* low-cristobalite SiO2(101) with 4.9 single silanol groups per square nanometre, reaction O-SbCl2* + Te(SiMe3)2 → O-SbCl(Te(SiMe3))* + SiMe3Cl (ligand swap with a co-reactant; following O-H* + SbCl3 → O-SbCl2* + HCl; the grafted Sb is bonded to one O of the surface), 1.63 nm² cell: rev-vdW-DF2//r2SCAN+rVV10 (remark: not checked against measurements) activation energy with respect to the adsorbed reactant 0.82 eV, saddle-point energy relative to the separated reactants -0.12 eV, reverse activation barrier measured from the adsorbed final state 1.00 eV, overall kinetic barrier for reaction and desorption (largest cumulative climb between any state and a later one) 0.82 eV
* slab of Ge(111) whose top-layer atoms are each capped with one H, etch step (*Ge)2GeBr2 + HBr(g) → (*Ge)GeBr3 + *GeH (HBr breaking the Ge-Ge back bond; once the site has reacted with 1 HBr), 1.25 nm² cell: RPBE//r2SCAN+rVV10 (remark: r2SCAN+rVV10 missed its lab check on barriers) reaction barrier measured from the adsorbed initial state 1.85 eV, relative TS energy (separated reactants = 0) 1.87 eV, activation energy of the reverse reaction 1.67 eV
* (2×1)-reconstructed Si(100) surface with each dimer atom capped by a single I, etch step (*Si)2(*SiI)SiI + H2O(g) → (*Si)2SiI(OH) + *SiHI (H2O breaking the Si-Si dimer bond), 1.18 nm² cell: HSE06-D3(BJ)//r2SCAN+rVV10 (remark: r2SCAN+rVV10 missed its lab check on barriers; a higher saddle may lie on the way; a lower path may exist; includes the strain of a crowded layer) reaction barrier measured from the adsorbed initial state 2.38 eV, relative TS energy (separated reactants = 0) 2.19 eV, activation energy of the reverse reaction 1.48 eV